DFT results

Q: What does r2SCAN give for an O atom (bonded to 2 In, 1 Ga and 1 Zn; to 1 In, 1 Ga and 1 Zn without the defect; 2.61 Å from the defect) at an O vacancy holding two H (charge 0; as two H on metals; the missing O was bonded to 3 In and 1 Zn; nearest metals Zn at 2.1 Å, In at 2.2 Å, In at 2.3 Å, In at 2.5 Å and Zn at 3.1 Å) in amorphous InGaZnO_x (In/Ga/Zn molar ratio 4/2/3) (remark: not checked against measurements; a learned potential made the glass; with the core hole its sign may differ)?
A: The O 1s BE shift (initial state only) vs. mean O BE of the defect-free film is -0.12 eV and the defect-induced initial-state shift in the O 1s binding energy of the same atom is 0.23 eV.

Task: estimate the binary-encounter-Bethe (BEB) theory on Hartree-Fock orbitals with an ωB97M-V threshold result for gaseous SOF4 (name: thionyl tetrafluoride) (remark: not checked against measurements).
Answer: electron-impact total ionization cross section (TICS) at 200 eV 6.56 Å², electron-impact total ionization cross section (TICS) at 500 eV 4.44 Å² and electron-impact total ionization cross section (TICS) at 1000 eV 2.86 Å²

Task: estimate the HSE06 on r2SCAN geometries result for an O atom (bonded to 1 Ga and 2 Zn; 3.10 Å from the defect) at an O vacancy holding one H (charge +1; as H on metal; the missing O was bonded to 2 In and 2 Zn; nearest metals Zn at 2.0 Å, Zn at 2.0 Å, In at 2.1 Å, Zn at 3.2 Å and Ga at 3.3 Å) in amorphous InGaZnO4 generated with a cooling rate of 270 K/ps (remark: such values missed their lab check; a learned potential made the glass; includes a lasting rearrangement of the glass).
Answer: oxygen-17 quadrupolar coupling C_Q 5.84 MHz

Task: estimate the r2SCAN result for an In atom (bonded to 6 O at 2.04 to 2.41 Å) (the lower in coupling of 2 such) in amorphous InGaZnO_x (In/Ga/Zn molar ratio 5/1/3) (quenched structure 4, no defects) (remark: such values missed their lab check, which had only other elements; a learned potential made the glass).
Answer: ¹¹⁵In nuclear quadrupole coupling constant (C_Q) -351 MHz and asymmetry parameter η of the electric field gradient tensor 0.14

Q: What does r2SCAN+rVV10 give for the reaction AsH3(g) → AsH2* + H* (dissociative adsorption) at the two atoms of one dimer (bare Si and bare Si) on clean Si(001)-(2×1) with one subsurface Sn atom just below the reaction site (cell cross-section 2.36 nm² parallel to the surface) (remark: this method missed its lab check on barriers)?
A: The apparent barrier referenced to separated reactants is -0.40 eV and the reverse activation energy is 2.09 eV.

Q: What does PBEsol give for the symmetric [010] tilt grain boundary on the (201) plane in rutile SnO2 (remark: from thin grains and few k-points, so it can be tenths of an eV off; the two grains' band edges are offset, which narrows the gap; may depend on the cell's size)?
A: The energy of the highest occupied state relative to the bulk valence-band top is -0.05 eV and the lowest unoccupied level relative to the bulk conduction band minimum is -0.10 eV.

Task: estimate the r2SCAN+rVV10 result for the etch step (*Si)3SiH + I(g) → (*Si)3Si• + HI(g) (I• taking H) on H/Si(111) at a coverage of one H on every top-layer Si atom (computational cell spanning 1.15 nm² in the surface plane) (remark: its k-points omit Γ, so the gap may be too wide).
Answer: computed thin-slab bandgap (before the etch step, surface states included) 1.43 eV and computed HOMO–LUMO gap of the thin slab after the step (including surface states, any gaseous product removed) 1.12 eV

Q: What does rev-vdW-DF2 give for Al(acac) adsorbed on Ru(10-11) (acac: acetylacetonate)?
A: The sum of net atomic Bader charges over the adsorbate is 0.09 e, the change in work function due to adsorption of one adsorbate per 0.93 nm² is -1.07 eV and the highest harmonic wavenumber of the adsorbate is 3062 cm⁻¹.

Task: estimate the LAK on r2SCAN geometries result for a Ga atom (bonded to 4 O; 3.40 Å from the defect) at interstitial H (charge -1; as H on metal; nearest metals Ga at 1.5 Å, Ga at 2.8 Å, Ga at 3.1 Å, Ga at 3.3 Å and In at 3.4 Å) in amorphous ternary oxide containing indium and gallium in a mole ratio of 1 to 5 (remark: such values missed their lab check; a learned potential made the glass; usually not the lowest form at this charge).
Answer: ⁷¹Ga QCC (C_Q) -19.6 MHz

Task: estimate the r2SCAN+rVV10 result for the ligand transfer F* + TiCl4 → Cl* + TiFCl3, which hands Cl to a top Al atom (originally bonded to 2 O and 2 F) on fluorinated α-Al2O3(0001), with 10.2 F per nm² (1.37 nm² cell) (remark: not checked against measurements; the starting site has a lower form).
Answer: adsorption energy before reaction (negative if bound) -0.86 eV, reaction energy from the separated reactants to the separated products -0.01 eV, reaction energy from the separated reactants to the adsorbed products, before desorption -1.02 eV and desorption energy (E_des) of the gas-phase product 1.01 eV

Task: estimate the LDA on r2SCAN+rVV10 geometries result for a shorted MIM capacitor with a wurtzite Al0.67Sc0.33N(0001) dielectric and Pt(111) electrodes (8 cation planes thick, ordered alloy with zigzag chains of the rarer cation, fcc Pt strained to fit the film, abrupt single-domain model, with Si in place of all the outermost cations at its top interface, at the bottom electrode) (remark: the same calculation in r2SCAN+rVV10 missed its lab check; an electrode reconstructed; includes any change in the interface's bonding).
Answer: ΔφBn on switching P from pointing toward the electrode to pointing away from it -0.36 eV

Task: estimate the r2SCAN result for a Zn atom (bonded to 5 O; to 4 O without the defect; 3.56 Å from the defect) at an O vacancy holding two H (charge 0; as two H on metals; the missing O was bonded to 1 In, 1 Ga and 2 Zn; nearest metals Zn at 1.9 Å, Ga at 1.9 Å, Zn at 2.2 Å, In at 2.8 Å and Ga at 3.4 Å) in amorphous In-Ga-Zn oxide (In:Ga:Zn = 3:1:2) (remark: not checked against measurements; a learned potential made the glass; with the core hole its sign may differ).
Answer: Zn 1s BE shift (initial state only) vs. mean Zn BE of the defect-free film -0.71 eV and defect-induced initial-state shift in the Zn 1s binding energy of the same atom -0.63 eV